Simulation summary

With r2SCAN meta-GGA, we obtain for an O atom (bonded to 3 In; 3.61 Å from the defect) at an O vacancy (charge +2; the missing O was bonded to 2 In and 1 Ga; nearest metals In at 2.2 Å, In at 2.2 Å, Ga at 2.9 Å, In at 3.1 Å and Ga at 3.2 Å) in a-In-Ga-O (cation ratio In:Ga = 2:1) (remark: such values missed their lab check; a learned potential made the glass) an electric quadrupole coupling constant C_Q of the O-17 nucleus of 6.30 MHz and a quadrupole asymmetry parameter η of 0.22.
Calculations on the band of the umbrella of CH3 bonded to O (2 modes per cell) at the reacting site after the step O-H* + O-Hf(OMe)3* → (O)2Hf(OMe)2* + MeOH (earlier: Hf(OMe)4 monomer binds at O-H and loses OMe as MeOH) on amorphous SiO2 with 4.1 OH/nm² (cell area 1.5 nm²) with r2SCAN+rVV10 (remark: such values missed their lab check in r2SCAN+rVV10; one small patch, and a learned potential made the glass; the product may have lower forms) yield an intensity-weighted ⟨ν̃_harm⟩ of 1471 cm^-1 and a harmonic frequency with H replaced by D of 1095 cm^-1.
Calculations on an O atom (bonded to 3 In; 2.96 Å from the defect) at an O vacancy holding one H (charge +1; as H on metal; the missing O was bonded to 4 In; nearest metals In at 2.1 Å, In at 2.1 Å, In at 2.5 Å, In at 2.9 Å and Zn at 3.7 Å) in a-InGaZnO (In:Ga:Zn = 10:1:1) with LAK on r2SCAN geometries (remark: such values missed their lab check; a learned potential made the glass) yield an electric quadrupole coupling constant C_Q of the O-17 nucleus of 4.36 MHz.
With HSE06 hybrid DFT, we obtain for Mg on Si's site next to P on Si's site in 4H-SiC (space group P63mc) (4H polytype, charge +1, spin 1, on the quasi-cubic site of Si and the quasi-cubic site of Si, about C1 symmetry, nucleus: Si with 4 C at 1.85 to 1.89 Å, 3.77 Å from the atom with the most spin) (remark: the isotropic part lacks core polarization) a weakest principal silicon-29 hyperfine coupling of 14.4 MHz, a ²⁹Si A-tensor principal component of second-largest magnitude of 14.6 MHz and a largest-magnitude principal value of the ²⁹Si hyperfine tensor of 15.3 MHz.
With HSE06 ΔSCF on r2SCAN+rVV10 geometries, we obtain for a C atom (in C10H10Ni; bonded to H, 2 C and Ni; one of 8 alike) of reacted NiCp2 (inserted into a surface Si-Si bond) on Si(100)-(2×1) slab with one OH at the same end of every dimer in a row and one H at the opposite end (coverage 0.85 × 10¹⁴ cm⁻²) (remark: not checked against measurements; the surface is metastable, as it has a lower form; other products may be lower) a ΔE_B(C 1s) relative to C bound to 4 H in CH4(g) of -1.64 eV.
Calculations on a silver dopant on a zinc site in ZnO (charge state -1) with DFT (PBEsol) (remark: rough, as an atom is too loosely held to be harmonic) yield an Ag–O stretching force constant for the nearest O atom of 3.6 eV/Å² and a k_stretch(Ag–O) for the 2nd–4th closest O atoms to Ag of 3.2 eV/Å².
Calculations on a ruthenium dopant on an aluminum site in ordered In0.25Al0.75As (space group No. 215) (chemically ordered alloy) with r2SCAN meta-GGA yield a Bader charge on Ru for defect charge state q = +1 of 0.17 e, a Bader charge on Ru for defect charge state q = 0 of 0.17 e and a Bader charge on Ru for defect charge state q = -2 of 0.08 e.
Calculations on a carbon dopant on an oxygen site adjacent to a silicon dopant on a hafnium site in ordered Hf0.5Zr0.5O2 (space group No. 7) (polar orthorhombic phase, Hf and Zr in alternate (001) planes, charge +1, spin 1/2, on the O site with 2 Hf and 1 Zr at a mean 2.11 Å, about C1 symmetry, nucleus: O with 1 Si at 1.66 Å and 2 Zr at 2.10 to 2.20 Å, 2.76 Å from the atom with the most spin) with HSE06 hybrid DFT yield an isotropic ¹⁷O HFCC of -12.2 MHz, an electron–nuclear dipolar coupling constant T for ¹⁷O (A∥ = A_iso + 2T) of -4.19 MHz, a C_Q(¹⁷O) of -2.26 MHz, a η of 0.87, an integrated spin magnetization in the atom's Voronoi volume of 0.027 electrons and a s-projected spin magnetization within the atom's PAW sphere of 0.001 electrons.
With ωB97M-V/SMD//B3LYP-D4, we obtain for the aqueous-phase reaction of OH⁻/N(CH3)4⁺ with the low-k OSG model cluster Si(OSiH3)(CH3)2–OSiH3 that breaks the Si–O bond (associative route in 1 M pre-associated etchant with 3 extra explicit solvent waters) (remark: this method missed its lab check) a gas-phase electronic energy component of the Gibbs free energy of activation at 25 °C of -49.5 kJ/mol, an implicit solvation contribution to the free energy barrier at 25 °C of 33.5 kJ/mol, a ΔZPE term of the free-energy barrier ΔG‡ at 25 °C of 12.2 kJ/mol, a thermal contribution to the activation enthalpy (excluding zero-point energy) at 25 °C of -3.0 kJ/mol and a −TΔS contribution to ΔG‡ at 25 °C of 64.0 kJ/mol.
With r2SCAN+rVV10//rev-vdW-DF2, we obtain for the reaction Ir(EtCp)(CO)2* → Ir(CO)2* + (EtCp)* on Ir(111) precovered with 5.6 CO per nm² (surface cell area 1.61 nm²) (remark: the same calculation in rev-vdW-DF2 missed its lab check on clean surfaces' barriers) an intrinsic activation energy of the surface step, from the adsorbed reactant of 0.22 eV.
Calculations on a C atom (bonded to H, 2 C and Ru, and to Zr of the surface) of intact adsorbed Ru(EtCp)2 on hydroxylated monoclinic ZrO2(-111) surface (4.5 bridging OH/nm²) (coverage 0.75 × 10¹⁴ cm⁻²) with r2SCAN on r2SCAN+rVV10 geometries yield an initial-state Bader charge of C (no core hole) of -0.26 e, a QTAIM charge of C in the presence of the core hole, including the hole's charge of -1.28 e and a core-hole-induced increase in the adsorbate's Bader electron count (overestimates CT) of 0.09.
Calculations on a nitrogen dopant on an oxygen site adjacent to hydrogen at an interstitial site in A-La2O3 (charge +1, spin 1/2, on the O site with 6 La at a mean 2.73 Å, about C1 symmetry, nucleus: H with 1 N at 1.03 Å and 3 La at 2.47 to 2.52 Å, part of the defect, 1.03 Å from the atom with the most spin) with r2SCAN on HSE06 geometries (remark: this charge is never the stable one) yield a ¹H isotropic hyperfine coupling constant of -47.1 MHz, a ¹H dipolar hyperfine coupling T (A∥ = a_iso + 2T) of 25.1 MHz and an integrated spin magnetization in the atom's Voronoi volume of 0.051 electrons.
With HSE06-D3(BJ) on r2SCAN+rVV10 geometries, we obtain for a bilayer of α-In2Se3-type Al2Se3 (fourfold side up) on α-In2Se3-type Al2Se3 (fourfold side down) midway between AbBcA BaCcB and AbBcA CbAaC stacking (anion positions in capital letters, lowest atomic plane first) (remark: not checked against measurements; sensitive to the layer spacing, which this method didn't relax) an E − E(AbBcA BaCcB) of 25.01 meV per unit cell.
With transition-state theory with Eckart tunneling on PW6B95-D3(BJ)//ωB97X-D3(BJ), we obtain for the vapor-phase conversion of IrH(PF3)4 and NH2 into Ir(PF3)4 and NH3 by an abstraction mechanism (remark: not checked against measurements; overstated, as the saddle lies below the reactants; strong spin-orbit coupling is left out) a common logarithm of the high-pressure limiting rate coefficient in cm³ molecule⁻¹ s⁻¹ at 100 °C of -12.5, a common logarithm of the high-pressure limiting rate coefficient in cm³ molecule⁻¹ s⁻¹ at 200 °C of -12.7, a common logarithm of the high-pressure limiting rate coefficient in cm³ molecule⁻¹ s⁻¹ at 300 °C of -12.7 and a common logarithm of the high-pressure limiting rate coefficient in cm³ molecule⁻¹ s⁻¹ at 400 °C of -12.8.
Calculations on the phosphorus self-interstitial in GaP (spin-polarized, total moment 1 μB at charge state 0 and 0 μB at charge state -1) with r2SCAN meta-GGA (remark: other motions may carry the capture; such barriers missed their lab check, and real ones can be far lower) yield a Marcus-theory energy barrier to electron capture, initial charge 0 of 0.31 eV and a Marcus activation energy for hole capture by the defect in charge state -1 of 0.49 eV.
Calculations on polar orthorhombic (Pca21) ZrO2 with Sc on 12.5% of the cation sites and compensating vacancies on 3.12% of the O sites (uniform cation-plane-crossing switching path through Pbcm (oxygen crosses), (001) film, ε_biax = 0%, one quasirandom Zr28Sc4O62 cell) with DFT (PBEsol) (remark: the same calculation in r2SCAN+rVV10 missed its lab check; real films switch at far lower fields) yield a homogeneous-switching coercive field from the path's steepest slope, forward of 17.7 MV/cm and an intrinsic coercive field for backward switching, from the steepest slope of the energy path of 17.6 MV/cm.
With r2SCAN meta-GGA, we obtain for a ruthenium dopant on an aluminum site in Al7BN8 (space group No. 8) (ordered-alloy cell, site 4b, N coordination number 4, mean interatomic distance to these N atoms 1.90 Å) (remark: this charge state isn't settled) a Bader charge on Ru for defect charge state q = -2 of 0.13 e and a Bader charge on Ru for defect charge state q = -3 of -0.32 e.
Calculations on V_O in amorphous In-La-O (In:La = 5:1 at. ratio) (Fermi energy at E_C, chemical potential set by ½O2) with HSE06 hybrid DFT (remark: a learned potential made the glass; not checked against measurements) yield a site-to-site standard deviation of the formation energy in charge state +2 of 0.53 eV.
Calculations on Br + SiH(CH3)3 → HBr + Si(CH3)3 (abstraction, gas phase) with r2SCAN-D4//ωB97X-D3(BJ) yield a molar reaction enthalpy Δ_rH at T = 298 K of 12.1 kJ/mol.
Calculations on vanadium at an interstitial site in NiSi (space group No. 62) with RPBE on r2SCAN geometries (remark: not checked against measurements; it pushes an atom of Ni off its site) yield a solution energy of V relative to bulk V of 1.64 eV.
Calculations on grain boundary diffusion of H in bcc Nb along the Σ3(112)[1-10] symmetric tilt boundary with RPBE (remark: the same calculation in r2SCAN missed its lab check) yield an energy of substitutional H above the most favourable H configuration there of 2.07 eV and a ΔE(H_i) relative to the most stable H state there of 0.00 eV.
Calculations on a Zn atom (bonded to 4 O; 2.41 Å from the defect) at interstitial H (charge +1; as a hydroxyl; nearest metals Zn at 2.4 Å, Zn at 2.4 Å, Zn at 2.5 Å, Zn at 2.6 Å and Zn at 2.7 Å) in amorphous In-Zn oxide (In:Zn = 1:5) with HSE06 on r2SCAN geometries (remark: such values missed their lab check; a learned potential made the glass; includes a lasting rearrangement of the glass; the sign means little, as η is near 1) yield a C_Q (e²qQ/h) of ⁶⁷Zn of -26.6 MHz.
With TASK, we obtain for arsenic on the gallium site near the interface of Al2O3 on cation-terminated In0.5Ga0.5As(001) (site 6.5 Å inside In0.5Ga0.5As from interface 1, where the upper (001) face of In0.5Ga0.5As, terminated by cations, meets Al2O3, with 4 As nearest neighbours) (remark: one site in one model; the same calculation in HSE06 missed its lab check) a +1/0 trap level above the In0.5Ga0.5As valence band edge of 0.32 eV.
With HSE06 hybrid DFT, we obtain for an O vacancy with added F near the interface of HfO2 on Si(001) (1.1 Å into the amorphous HfO2 from interface 1, the upper (001) face of Si against HfO2) (remark: one site in one model; includes a wider rearrangement of the stack; this method missed its lab check) an E(+1/-1) − E_V, with E_V of Si of 1.05 eV.